Calculated properties

When Mo2FePt in P4/mmm is calculated with r2SCAN meta-GGA, the magnetic moment per atom is 0.00 μB per atom. When Cr2S2IBr in Pmm2 is calculated with r2SCAN+rVV10, the magnetic moment per atom is 1.00 μB per atom. When Ti6Zn5Sn in Cmmm is calculated with r2SCAN meta-GGA, the magnetic moment per atom is 0.00 μB per atom. When TlNpSnCl6 in P-31c is calculated with r2SCAN+U, the magnetic moment per atom is 0.44 μB per atom. We ran r2SCAN+U on EuFeTeO6 in P-31c and found that its magnetic moment per atom is 1.22 μB per atom. We ran r2SCAN+U on Sr5Ca3Mn3Ti5O24 in P1 and found that its magnetic moment per atom is 0.07 μB per atom. When RbFeRuCl6 in C2 is calculated with r2SCAN+U+rVV10, the magnetic moment per atom is 0.56 μB per atom. We ran r2SCAN meta-GGA on La6FeNi2 in P21/c and found that its magnetic moment per atom is 0.00 μB per atom.